{"compound": "Cp(ads) → cyclo[CCHCHCHCH](ads) + H(ads) on the Si-terminated (111) surface of CoSi₂", "method": "harmonic transition-state theory on optB88-vdW//rev-vdW-DF2", "remark": "the same calculation in rev-vdW-DF2 missed its lab check on barriers", "log10 k_fwd (s⁻¹) at 200 °C": 6.3, "log10 k_fwd (s⁻¹) at 300 °C": 7.7, "log10 k_fwd (s⁻¹) at 400 °C": 8.6, "base-10 logarithm of the per-site reverse rate constant in s⁻¹ at 300 °C and unit coverages": 5.3}
{"compound": "gas-phase dissociation Ni(MeCp)(OH) → Ni(OH) + MeCp", "method": "ωB97M-V//ωB97X-D3(BJ)", "remark": "not checked against measurements", "bond cleavage energy at 0 K [eV]": 3.37}
{"compound": "Cu(111) surface carrying 9.1 adsorbed oxygen atoms per nm², with no termination before adsorption", "system": "reaction O(g) → O(surface), A = 0.66 nm² per surface cell", "method": "RPBE//r²SCAN+rVV10", "remark": "r2SCAN+rVV10 missed its lab check; a rebuilt layer, which a real surface needn't reach", "mean differential reaction energy over the range from zero to this coverage [eV]": -4.03}
{"compound": "hydroxylated m-HfO₂(1̄11) with 2.3 terminal and 2.3 bridging OH/nm²", "system": "etch step *Hf + *OH + HCl(g) → *Hf-Cl + H2O(g) (HCl turning OH into H2O), A = 1.31 nm² per surface cell", "method": "HSE06-D3(BJ)//r²SCAN+rVV10", "remark": "not checked against measurements", "reactant adsorption energy before reaction (negative means binding) [eV]": -0.60, "reaction energy ΔE = E(separated products) − E(separated reactants), best site found [eV]": -0.59}
{"compound": "α-cristobalite SiO2(101) with 4.9 Si-H per nm²", "system": "etch step (*O)3SiH + HF(g) → (*O)2SiHF + *OH (HF breaking the Si-O back bond), 1.63 nm² cell", "method": "r²SCAN+rVV10", "remark": "this method missed its lab check on barriers", "E_act (adsorbed reactants → TS) [eV]": 1.15, "ETS (relative to separated reactants) [eV]": 0.81, "reverse barrier [eV]": 0.79}
{"compound": "silicon carbide", "space_group": "P6₃mc, No. 186", "system": "substitutional Pb on the Si site at the (4,1) stacking fault on the (0001) plane, 4H polytype, Zhdanov stacking sequence running towards the silicon face, in the 0 charge state", "method": "HSE06 on r²SCAN geometries (VASP)", "remark": "not checked against measurements", "segregation energy E_seg from a hexagonal site in the bulk to the site nearest the stacking-fault plane (negative values indicate attraction) [eV]": 0.049, "segregation energy E_seg for the most favorable site near the fault (referenced to the hexagonal site in the bulk, negative values indicate attraction) [eV]": 0.001}
{"compound": "adsorbed Pt(CH₂) on Pt(111)", "method": "r²SCAN+rVV10//rev-vdW-DF2", "remark": "the same calculation in rev-vdW-DF2 missed its lab check", "E_form (ref. Pt(s), CH₄(g), H₂(g)) [eV]": 1.56}
{"compound": "a free-standing (100) film of 6 cation layers cut from antipolar orthorhombic (Pbca) ZrO2", "system": "indexed on a 10.1 × 5.3 × 5.1 Å cell, with 2 × (O added as a peroxide) on each face per 27 Å² cell", "method": "r²SCAN+rVV10", "remark": "not checked against measurements; the k-mesh can miss a band edge", "electron affinity E_vac − EC (bulk EC, avg. of both faces) [eV]": 5.08}
{"compound": "first intermediate on the reaction profile for Si-O bond breaking in water with H₂SO₄ as the etchant (SiO₂ represented by the SiF₃-OSiH₃ cluster)", "system": "3 further explicit waters, etchant at 1 mol/L, its parts already together, associative path; at this point: adduct", "method": "B3LYP-D4/C-PCM", "internuclear distance of the scissile Si–O bond to the leaving group [Å]": 1.661}
{"compound": "conversion of [Cu(HSO₄)(H₂O)₃] to [Cu(SO₄)(H₂O)₂]⁻ in water by H⁺ dissociation coupled with H₂O elimination", "system": "ligand, in any protonation state: sulfate", "method": "PBE0-D3(BJ)/SMD//B3LYP-D4 with 12 explicit outer waters", "remark": "the same calculation in ωB97M-V/SMD missed its lab check; the method's mean absolute error on like measurements is 2.2 log units; a species often fell apart among outer waters", "pKa value at 25 °C": -0.4}
{"compound": "In-Ga-O in the amorphous phase (In:Ga at. ratio 3:1)", "system": "In atom (bonded to 5 O; 3.14 Å from the defect) at interstitial H (charge -1; as a hydroxyl; nearest metals In at 2.5 Å, In at 2.5 Å, In at 2.8 Å, In at 3.0 Å and In at 3.1 Å)", "method": "r²SCAN", "remark": "such values missed their lab check, which had only other elements; a learned potential made the glass; it may ionize in a larger cell; metals trap two of the electrons, and in HSE06 such forms are almost never as stable as charge +1; includes a lasting rearrangement of the glass", "¹¹⁵In nuclear quadrupole coupling constant (C_Q) [MHz]": 291, "EFG asymmetry parameter η": 0.80}
{"compound": "dissociation of cyclo[CH(O)CH₂CH₂CHCHCH]* into chd* and O* on the Rh(111) surface", "system": "chd: 1,3-cyclohexadiene", "method": "rev-vdW-DF2", "remark": "this method missed its lab check", "activation energy (Ea) relative to the adsorbed reactant state [eV]": 0.70}
{"compound": "[Co(C₂H₄O₇P₂)(H₂O)₄]²⁻ in aqueous solution", "system": "octahedral, quartet, ligand bound by 2 phosphoryl O, protonated at alcohol O; ligand, in any protonation state: 1-hydroxyethane-1,1-diphosphonate", "method": "ωB97M-V/SMD//B3LYP-D4 with no outer waters", "Co partial atomic charge (IAO) [e]": 1.40, "intrinsic atomic orbital charge on the 1-hydroxyethane-1,1-diphosphonate ligand [e]": -3.47, "IAO charge per coordinated H2O (avg.) [e]": 0.02, "most positive H atomic charge (IAO) [e]": 0.429, "spin population on Co": 2.79}
{"compound": "MgIn", "space_group": "P4/mmm", "method": "LAK", "remark": "not checked against measurements", "ρ₀λ product along a (constant mean free path approximation) [×10⁻¹⁶ Ω m²]": 7.87, "(ρ₀λ)_c, constant mean free path [×10⁻¹⁶ Ω m²]": 8.59, "direction-averaged ρ₀λ product (constant mean free path approximation) [×10⁻¹⁶ Ω m²]": 8.10}
{"compound": "aqueous oxidation of the Si-C bond of Si(OH)3-CH2SiH3 (a cluster model of SiC or SiCO) by H2O2 with F⁻", "system": "3 extra waters included explicitly, relative to the preassociated etchant at 1 M, multistep oxidation path", "method": "r²SCAN-D4/SMD//B3LYP-D4", "remark": "this method missed its lab check; in ωB97M-V/SMD it lies below a neighboring minimum, so is no barrier from that side", "free energy of TS1 (Si–O formation with H transfer) relative to the isolated reactants at 25 °C [kJ/mol]": 64.1}
{"compound": "hydroxylated α-Al₂O₃(0001) slab carrying 15.3 bridging OH groups per square nanometer of surface", "system": "Mo atom (in C10H24MoN3; bonded to 3 N, and to O of the surface) of the adsorbed product of the step O-H* + Mo(NtBu)2(NMe2)2 → O-Mo(NtBu)2(NMe2)* + HNMe2, adsorption density 0.73 nm⁻²", "method": "HSE06 ΔSCF on r²SCAN+rVV10 geometries", "remark": "not checked against measurements; the product may have lower forms; less sure for a transition metal in a compound", "core-level Mo 3d5/2 binding-energy shift (relative to Mo bonded to 4 N in gaseous Mo(NtBu)2(NMe2)2) [eV]": -0.13}
{"compound": "surface reaction Si₂H₆(ad) → SiH₃SiH₂(ad) + H(ad) on the Si termination of tetragonal MoSi₂(112) in the presence of preadsorbed Si (16.9 atoms per nm²)", "system": "lateral cell area: 1.24 nm²", "method": "harmonic transition-state theory on optB88-vdW//rev-vdW-DF2", "remark": "the same calculation in rev-vdW-DF2 missed its lab check on clean surfaces' barriers; the layer has a lower arrangement that the search missed; the surface itself rearranges; counts from the reactant's rearranged layer", "log₁₀ of the surface reaction probability per collision from the gas phase at 300 °C": -1.2}
{"compound": "HZO", "space_group": "Cmmm, No. 65", "system": "Au substitutional on Zr", "method": "r²SCAN with HSE06 band edges", "remark": "spin-orbit coupling matters here, and is left out; less sure for a partly filled d or f shell; a charge may not be stable; the host's gap may be too narrow", "(+/0) level relative to the valence band maximum [eV]": 1.80, "(+/0) level's depth below the conduction band minimum [eV]": 3.49, "(0/-) level relative to the valence band maximum [eV]": 1.88, "(0/-) level's depth below the conduction band minimum [eV]": 3.42}
{"compound": "Al(110) surface carrying 1.1 adsorbed bromine atoms per nm², with no termination before adsorption", "system": "reaction 1/2 Br2(g) → Br(surface), A = 0.90 nm² per surface cell", "method": "r²SCAN+rVV10", "remark": "this method missed its lab check", "mean differential reaction energy over the range from zero to this coverage [eV]": -2.21}
{"compound": "gaseous NbBr", "system": "name: niobium monobromide", "method": "r²SCAN-D4//ωB97X-D3(BJ)", "remark": "not checked against measurements", "vertical IE [eV]": 7.29, "AIE [eV]": 7.22, "vertical electron affinity EA_v [eV]": 1.15}
{"compound": "gas-phase dissociation GeMe2(OH)2 → GeMe2(OH) + OH", "method": "r²SCAN-D4//ωB97X-D3(BJ)", "remark": "not checked against measurements", "bond cleavage energy at 0 K [eV]": 4.43}
{"compound": "β-Si₃N₄(0001) surface with 6.0 NH₂ and 6.0 NH groups per nm²", "system": "surface N atom (bonded to 2 H and Si, and to Al of the adsorbate; donating an H bond to N; level with the adsorbate-free surface's top heavy atom; one of 2 alike) beside the adsorbed product of the step N-AlMeCl* + NH3 → N-AlCl(NH2)* + CH4 (earlier: AlMe2Cl monomer binds at N-H and loses Me as CH4), adsorption density 0.67 nm⁻²", "method": "r²SCAN ΔSCF on r²SCAN+rVV10 geometries", "remark": "its lab check passed, but had no case like this; the product may have lower forms", "N 1s core-level binding energy (CLBE, from the surface's pre-adsorption vacuum level, aligned to one measured peak) [eV]": 402.71, "N 1s binding energy shift relative to the substrate peak [eV]": 2.29, "initial-state N 1s chemical shift referenced to the substrate signal [eV]": 1.50, "final-state relaxation term in BE(N 1s) − BE(substrate N 1s) [eV]": 0.79}
{"compound": "B19 MoIr", "system": "short axis b, intermediate axis a, long axis c", "method": "r²SCAN + Boltzmann transport with electron-phonon scattering", "remark": "this method missed its lab check; the phonons aren't converged", "electron-phonon resistivity at 295 K along [100] [μΩ cm]": 11.2, "ρph along the b axis at 295 K [μΩ cm]": 11.3, "ρc(295 K), phonon-limited [μΩ cm]": 11.3, "phonon-limited electrical resistivity at 295 K from the direction-averaged conductivity [μΩ cm]": 11.3, "EMFP at 295 K (ρλ product / phonon-limited resistivity) [nm]": 6.16}
{"compound": "IGZO", "space_group": "P2/m, No. 10", "system": "Si substitutional on Ga, Ga and Zn ordered in rows, charge +1, Cs symmetry, local vibrational mode: the 2nd highest of 4", "method": "RPBE at r²SCAN's lattice", "remark": "its lab check passed, but had no case like this", "harmonic frequency [cm^-1]": 839}
{"compound": "two-atom system of uncharged Mn and Ru in free space", "system": "head-on approach along the lowest potential curve found, at the stated c.m. energy", "method": "scalar-relativistic r²SCAN", "remark": "not checked against measurements", "distance of closest approach at 1000 eV [Å]": 0.598, "distance of closest approach at 3000 eV [Å]": 0.4172}
{"compound": "bare Mo(110)", "system": "inhibitor layer of aniline (bound by aniline → C6H6N* + ½ H2), 1.54 nm² cell", "method": "rev-vdW-DF2//r²SCAN+rVV10", "remark": "r2SCAN+rVV10 missed its lab check on layers' densities and losses; its electronic state is in doubt", "differential reaction energy per molecule between coverages of 2.6 and 3.3 nm⁻² [eV]": 0.22}
{"compound": "amorphous WO₃ with 4.1 OH/nm² (model of the native oxide on W)", "system": "(1,3-cyclohexadiene)(p-cymene)ruthenium adsorbed, slab cell with a surface area of 1.46 nm²", "method": "optB88-vdW//r²SCAN+rVV10", "remark": "not checked against measurements; an electron probably moves on adsorption; one patch of a glass that a learned potential made; the adsorbed molecule is an ion", "non-dissociative adsorption energy (negative if bound) [eV]": -1.47}
{"compound": "the Σ83 (119)[1-10] symmetric tilt grain boundary in diamond-cubic Si", "method": "r²SCAN", "remark": "not checked against measurements", "W_sep (perfect crystal, cleaved on the boundary planes) [J/m2]": 3.95}
{"compound": "amorphous InGaZnO_x (In/Ga/Zn molar ratio 2/1/1)", "system": "O atom (bonded to 2 In and 2 Ga at 1.92 to 2.19 Å), defect-free, melt-quenched sample 2", "method": "r²SCAN with semicore states", "remark": "such values missed their lab check; a learned potential made the glass", "C_Q(¹⁷O) [MHz]": -2.52}
{"compound": "gallium nitride", "system": "B substitutional on Ga complexed with interstitial Ga, charge +1, atom: Ga with 1 B at 1.93 Å and 3 N at 1.93 Å, 1.9 Å from the defect", "method": "HSE06 ΔSCF on r²SCAN geometries", "remark": "such values missed their lab check, which had only other elements", "ΔBE(Ga 2p) vs. defect-free bulk [eV]": 0.39}
{"compound": "Al-for-Co substitution at the B20 CoSi(001)//O-terminated α-quartz SiO₂(0001) coincidence interface", "system": "1.54 nm² of interface per solute atom, surface cell ratio 8:7, relative rotation 0°, residual SiO₂ strain 2.9% / 1.8%", "method": "r²SCAN", "remark": "this method missed its lab check; an idealized interface, with no sites tried inside the SiO2; the partner has distorted; the host has moments that may be an artifact; the interface was relaxed in a higher electronic state; the fracture surfaces are metastable; the conductor would break within itself first; the bare oxygen-rich face may have a lower form", "solute-induced change in the work of separation per solute atom in the Rice-Wang model, solute on the CoSi side after fracture (negative = embrittling) [eV]": -0.61, "change in work of separation per unit area, solute on the CoSi fracture surface [J/m2]": -0.06}
{"compound": "dual cation-doped m-HfO₂ (P21/c) with Al on 6.25% and Ce on 3.12% of cation sites and charge-compensating vacancies on 1.56% of O sites", "system": "cell and ions relaxed to zero stress, single Hf₂₉Al₂CeO₆₃ SQS cell", "method": "r²SCAN+rVV10", "remark": "not checked against measurements", "energy relative to the polar orthorhombic Pca2_1 phase [meV per formula unit]": -31.5}